Computed values

Calculations on a (100)-oriented monoclinic C$_3$Ge$_2$Si$_5$ surface (C2) (15.3 Å thick) with DFT (LDA) (remark: doubtful: the cells may differ in a second way, such as a distortion that only some of them made, so their differences needn't come from the stated change) yield an E$_{vac}$ − E$_{VBM}$ of 4.8 eV.
Calculations on orthorhombic ordered Mg$_{0.5}$Zn$_{0.5}$O (Pmc2$_1$) with r2SCAN+rVV10 yield a volume of 12 Å³/atom.
Calculations on cubic Ag$_2$AlMg (Fm$\bar{3}$m) with DFT (PBEsol) yield a density of states within about 0.2 eV of the Fermi energy of 0.216 states/eV per atom and an average Fermi velocity of 12.94 10⁵ m/s.
Calculations on a (001)-oriented monoclinic GeSi$_5$Ta$_3$ surface (C2) (13.2 Å thick) with DFT (PBEsol) yield a surface energy σ of 2.6 J/m².